First-principles data

r²SCAN+rVV10 gives the reaction Si-OH + CH3OH → Si-OCH3 + H2O of one molecule with one Si-OH bond in amorphous SiO2 with one OH group per six Si atoms (Si36O75H6 model) (at one 1.62 Å bond picked for a low product, with the attacked Si bonded to 4 O, and the leaving O to 1 H and 1 Si at an angle of 115° to the bond, in the product) (remark: the glass is a bond-switching model) a distance from the attacked Si to the molecule's O of 1.62 Å.

r²SCAN+rVV10 gives the reaction Si-CH3 + CH3OH → Si-OCH3 + CH4 of one molecule with one Si-CH3 bond in hydrogenated a-SiC containing 42 atom % H (Si40C44H60 supercell) (at one 1.85 Å bond picked for a low transition state, with the attacked Si bonded to 4 C, and the leaving C to 3 H and 1 Si at angles of 105°, 111° and 116° to the bond, in the product) (remark: the glass is a bond-switching model) a distance from the attacked Si to the molecule's O of 1.66 Å.